DFT results

rev-vdW-DF2 run on MoCl5 adsorbed on bare Ti(0001), coverage 0.84 per nm², intact (remark: the program warned about an electronic state; at best metastable, as a reacted form is lower in r2SCAN+rVV10) finished: shortest bond from adsorbate Mo to surface Ti = 2.55 Å